{"compound": "In₂Ga₃BSb₆", "space_group": "Pmm2", "method": "PET-MAD-S 1.6 (machine-learned potential)", "formation energy from the elements [eV atom⁻¹]": -0.04}
{"compound": "Sc₂HfTe₄", "space_group": "Cmmm", "method": "SG4", "formation energy from the elements [eV atom⁻¹]": -1.06}
{"compound": "Sr2SbCl", "space_group": "R-3m", "method": "RPA@r²SCAN", "formation energy from the elements [eV atom⁻¹]": -1.76}
{"compound": "SrCaZnAs₂", "space_group": "Cmc2₁", "method": "PBEsol", "formation energy from the elements [eV atom⁻¹]": -1.01}
{"compound": "CaAuCu", "space_group": "Imm2", "method": "OFR2", "formation energy from the elements [eV atom⁻¹]": -0.47}
{"compound": "HfZrCSi", "space_group": "Pmn2₁", "method": "PBEsol", "formation energy from the elements [eV atom⁻¹]": -0.53}
{"compound": "Mg₂PtO₄", "space_group": "Pbam", "method": "optB86b-vdW", "formation energy from the elements [eV atom⁻¹]": -2.00}
{"compound": "HfSnSi₂CGe₃", "space_group": "Cm", "method": "HSE06", "formation energy from the elements [eV atom⁻¹]": 0.26}
{"compound": "Mn3Ni", "space_group": "Pm-3m", "method": "r2SCAN", "remark": "doubtful: a missing or small moment may come from starting with too little spin, or none", "formation energy from the elements [eV atom⁻¹]": 0.38}
{"compound": "AgSeO₄", "space_group": "P1̄", "method": "HSE06", "remark": "doubtful: it relaxed to a cell whose proportions differ from the given one's by over 8%", "formation energy from the elements [eV atom⁻¹]": -0.34}
{"compound": "ZrNiCu₄", "space_group": "F4̄3m", "method": "HSE06", "formation energy from the elements [eV atom⁻¹]": -0.12}
{"compound": "Hf₃TaS₆Se₂", "space_group": "C2/m", "method": "optB88-vdW", "formation energy from the elements [eV atom⁻¹]": -1.60}